Ag₃CaGa₂ (P6/mmm) by GGA-PBEsol → elastic constant C33 141.0 GPa, elastic constant C44 34.48 GPa, Drude plasma energy (mean over directions) 5.452 eV, Drude plasma energy (in the basal plane) 4.571 eV, Drude plasma energy (along c) 6.883 eV, resistivity times mean free path, ρλ (mean over directions) 13.44 10⁻¹⁶ Ω m²
Sc2CSb (P63/mmc) by HSE06 → elastic constant C33 199.6 GPa, elastic constant C44 58.94 GPa, Poisson's ratio (Hill average) 0.266, longitudinal speed of sound in a polycrystal 6.028 km/s, transverse speed of sound in a polycrystal 3.406 km/s, elastic Debye temperature 431.6 K